r²SCAN predicts that C incorporated in Si(001) under Sb exposure with Δμ(Sb) = −0.45 eV has a surface energy of 0.775 J/m², a clearing potential of -1.07 eV, a distance to a phase boundary of 0.62 eV and a segregation energy of 0.145 eV.